Simulation summary

Within rev-vdW-DF2, the reaction SiClCH3* → SiCH3* + Cl* on Mo(110) (remark: not checked against measurements) is found to have a Δ_rE for separately adsorbed species of -1.65 eV.
Within rev-vdW-DF2, the reaction Al(CH3CH(CH3)O)(C2H5)* → Al(CH3CH(CH3)O)* + C2H5* on Al-terminated γ-TiAl(110) (remark: this method puts whole depositions too far uphill) is found to have a Δ_rE for separately adsorbed species of 0.86 eV.